Calculated properties

At the WC level, Li2AgAsSe3S [Cm] (remark: doubtful: it includes the strain energy of another functional's geometry) shows an energy of mixing from Li2AgAsS4 and Li2AgAsSe4 in the I-42m structure of -1.260 meV/atom.